compound & space group & system & method & remark & decrease in the lattice contribution to the thermal conductivity at 300 K [%] & excess thermal resistivity at 300 K [m K/kW] \\
\hline
3C-SiC & F$\bar{4}$3m, No. 216 & Co-for-Si substitution, +1 charge state, 1 × 10²⁰ defects per cm³, excluding phonon scattering by free carriers & HSE06 (partly with r²SCAN force constants) + T-matrix and Boltzmann transport & the same calculation in r2SCAN missed its lab check on dopants that give free carriers; the defect's scattering is probably a little low; may not be converged in the phonon mesh; from a small supercell, whose images affect the defect strongly & 47 & 1.7 \\